DFT results

r2SCAN predicts that FeRhIrAl (space group F-43m) has an interband contribution to ε_2 at 3 eV of 24 and an interband contribution to ε_2 at 5 eV of 7.1.